the aqueous equilibrium [Co(H2O)6]³⁺ + C2H6O7P2²⁻ ⇌ [Co(C2H6O7P2)(H2O)4]⁺ + 2 H2O, ligand, in any protonation state: 1-hydroxyethane-1,1-diphosphonate
functional: r2SCAN-D4/SMD//B3LYP-D4 with no outer waters
remark: the same calculation in ωB97M-V/SMD missed its lab check; the method's mean absolute error on like measurements is 8.8 log units
lg K for complex formation at 25 °C: 28.5

interstitial H near the interface of SiO2 on Si(001) (model 2), 0.4 Å into the Si from interface 2, bonded to 2 Si at charge +1, bonded to 1 Si at charge -1
functional: TASK
remark: one site in one model; its depth differs with its charge; the same calculation in HSE06 missed its lab check
U_eff (q = 0): -0.15 eV

HfO₂ (polar orthorhombic Pca2₁) doped with Al on 6.25% of the cation sublattice and charge-balanced by vacancies on 1.56% of O sites, (001) film at 0% biaxial strain, one quasi-random Hf30Al2O63 cell
functional: HSE06 on r2SCAN+rVV10 geometries
remark: not checked against measurements
calculated energy gap (counting any defect levels): 5.4 eV

atomic N adsorbed on bare CoSi2(111), ending in a Si-Co-Si trilayer, coverage 0.91 per nm²
functional: r2SCAN+rVV10
remark: a bond of the surface opens
E_def,surf: 0.64 eV
ΔE_int of the deformed adsorbate and slab: -6.05 eV
E_ads,nl (nonlocal dispersion part of the adsorption energy): -0.16 eV
ΔZPE_ads: 0.09 eV
highest-frequency harmonic mode of the adsorbate: 747 cm^-1

SiH3(NMe2) adsorbed on bare cubic TaN(100), distorted, coverage 0.65 per nm², intact
functional: r2SCAN+rVV10
remark: the thin slab distorts; the surface is metastable, as it has a lower form
E_def,surf: 0.44 eV
adsorbate contribution to the deformation energy: 2.47 eV
ΔE_int of the deformed adsorbate and slab: -5.27 eV
E_ads,nl (nonlocal dispersion part of the adsorption energy): -0.58 eV

non-crystalline In–Ga–Zn oxide with [In]:[Ga]:[Zn] = 1:4:1, O atom (bonded to 1 In and 2 Ga; 3.43 Å from the defect) at an O vacancy holding two H (charge +2; as one H on metal and a hydroxyl; the missing O was bonded to 3 Ga; nearest metals Ga at 1.8 Å, Ga at 2.4 Å, Ga at 2.8 Å, Ga at 2.9 Å and Ga at 3.1 Å)
functional: DFT (r2SCAN)
remark: such values missed their lab check; a learned potential made the glass; the sign means little, as η is near 1
¹⁷O NMR quadrupolar coupling parameter C_Q: 4.42 MHz
quadrupolar asymmetry: 0.98

gallium nitride (GaN), Co(Ga) center, charge -1, spin 3/2, about C3v symmetry
functional: PBEsol on HSE06 geometries
total cobalt spin population: 2.41 electrons
total gallium spin population: 0.09 electrons
total nitrogen spin population: 0.50 electrons

diamond (carbon), migration of the Al interstitial, path: the lowest for long-range travel, charge +3
functional: DFT (PBEsol)
remark: the same calculation in r2SCAN missed its lab check
activation volume for migration (positive when the barrier increases with pressure): 1.5 Å³
rate of change of the diffusion barrier with equibiaxial tensile strain in the (001) plane: -74 meV/%
min. dE_m/dε over orientations (uniaxial stress ∥ [110], tensile ε > 0): -154 meV/%
largest (most positive) strain coefficient of the migration energy among orientations, under uniaxial tension along [110]: 81 meV/%

second transition state in the aqueous cleavage of the Si-B bond of SiH2(OH)-BH3⁻ (a cluster model of boron-doped silicon) by F⁻, 3 further explicit waters, etchant at 1 mol/L, direct path with no adduct; at this point: Si-F forms and Si-B breaks
functional: ωB97M-V/SMD//B3LYP-D4
remark: continuum solvation is poor at so high a charge
Wiberg bond index of the Si–B bond to the leaving group: 0.22
charge of the central Si in Knizia's intrinsic atomic orbital scheme: 1.24 e
net atomic charge of the leaving B from IAO population analysis: -0.34 e
Si-F Wiberg bond order (forming bond): 0.07

the gas-phase reaction HfCl(OMe)3 → HfCl(OMe)2 + OMe
functional: a collision-limit estimate on PBE0-D3(BJ)
remark: not checked against measurements
log10(k∞,max/s⁻¹) at 200 °C: -32.8
log10(k∞,max/s⁻¹) at 300 °C: -23.7
log10(k∞,max/s⁻¹) at 400 °C: -17.2

amorphous HfO2 with 6.7 OH per nm², reaction O-H* + HfCp2Me2 → O-Hf(C5H5)Me2* + CpH (HfCp2Me2 = bis(cyclopentadienyl)dimethylhafnium) at a full inhibitor layer of bis(dimethylamino)dimethylsilane (bound by SiMe2(NMe2)2 + H* → SiC4H12N* + C2H7N; 1.7 per nm²), less one molecule per cell,, 1.19 nm² cell, gas at 10 Pa
functional: transition-state theory on HSE06-D3(BJ)//r2SCAN+rVV10
remark: not checked against measurements; from a constrained structure, not a true saddle; includes a rearrangement of the surface; one patch of a glass that a learned potential made; with estimated vibrations
log10 of net reaction events per site per second at 150 °C, disregarding competing reactions: -11.8
log10 of net reaction events per site per second at 250 °C, disregarding competing reactions: -8.3
log10 of net reaction events per site per second at 350 °C, disregarding competing reactions: -7.3

H-covered RuAl(110) surface with Al/Ru termination (atomic H adlayer), 1.01 nm² cell
functional: harmonic free energies on r2SCAN+rVV10//rev-vdW-DF2
remark: not checked against measurements; rough, and ignores reactions
θeq at 200 °C and 10 Pa H₂: 7.9 per nm²
θeq at 300 °C and 10 Pa H₂: 7.9 per nm²
θeq at 400 °C and 10 Pa H₂: 7.9 per nm²